Computed values

r²SCAN gives Cl substituting for Se (site 1 of 2) in Zn3Se2Te (space group P3m1) (1 in 8) a lattice parameter a of 4.157 angstrom, a lattice constant c of 10.06 angstrom, a ⟨dNN⟩ (dopant site, 4-fold coordination) of 2.634 angstrom and a relative change in volume per atom of 1.869 %.

GGA-PBEsol predicts that an Al-for-Mg substitution (Al_{Mg}) in MgPbSSe (space group P-6m2) (ε_biaxial = +1.6%, strain plane (0001) in the ordered-cell basis, Al doping level 25%) has a lattice parameter a of 3.982 angstrom, a lattice constant c of 13.91 angstrom, a ⟨dNN⟩ (dopant site, 7-fold coordination) of 2.725 angstrom and a relative change in volume per atom of 1.556 %.

r²SCAN predicts that LaYNi4Sn2 (space group P-6m2) has a lattice parameter a of 4.353 angstrom, a lattice constant c of 9.186 angstrom, a theoretical density of 7.712 g/cm^3, a mean nearest-neighbor separation of 2.648 angstrom and a shortest interatomic distance of 2.574 angstrom.

HSE predicts that La substituting for Nb in ferroelectric LiNbO3 (space group R3c) (1 in 8) has a lattice parameter a of 5.205 angstrom, a lattice constant c of 14.16 angstrom, a ⟨dNN⟩ (dopant site, 6-fold coordination) of 2.342 angstrom and a relative change in volume per atom of 4.849 %.

r²SCAN gives Ni3AgCu4 (space group Pmm2) a lattice parameter a of 2.576 angstrom, a lattice parameter b of 7.123 angstrom and a lattice constant c of 5.138 angstrom.

r²SCAN predicts that a Ta-for-Ti substitution (Ta_{Ti}) in TiCoSi (space group P-62m) (1 out of 9) has a lattice parameter a of 5.980 angstrom, a lattice constant c of 3.704 angstrom, a ⟨dNN⟩ (dopant site, 15-fold coordination) of 2.814 angstrom and a relative change in volume per atom of 0.328 %.

r²SCAN gives a substitutional Zr impurity (Zr_{Ru}) in Ru (1 out of 36) a lattice parameter a of 2.715 angstrom, a lattice constant c of 4.286 angstrom, a ⟨dNN⟩ (dopant site, 12-fold coordination) of 2.742 angstrom and a relative change in volume per atom of 1.442 %.

GGA-PBEsol predicts that WMo2CrN4 (space group P3m1) has a lattice parameter a of 2.800 angstrom and a lattice constant c of 22.15 angstrom.

r²SCAN gives Hf4TiN4 (space group I4/m) a lattice parameter a of 6.995 angstrom, a lattice constant c of 4.546 angstrom, a theoretical density of 12.21 g/cm^3, a mean nearest-neighbor separation of 2.168 angstrom and a shortest interatomic distance of 2.164 angstrom.

r²SCAN predicts that PdAu14In (space group Amm2) has a lattice parameter a of 9.609 angstrom, a lattice parameter b of 5.771 angstrom and a lattice constant c of 10.13 angstrom.

r²SCAN predicts that Ru substituting for Y in rock-salt YN (space group Fm-3m) (1 in 16) has a lattice parameter a of 4.851 angstrom, a ⟨dNN⟩ (dopant site, 6-fold coordination) of 2.376 angstrom and a relative change in volume per atom of -2.744 %.

r²SCAN gives a Hf-for-Ti substitution (Hf_{Ti}) (site 2 of 3) in Ta4Ti3C7 (space group R3m) (16.7% Hf substitution) a lattice parameter a of 3.136 angstrom, a lattice constant c of 53.64 angstrom, a ⟨dNN⟩ (dopant site, 6-fold coordination) of 2.274 angstrom and a relative change in volume per atom of 1.460 %.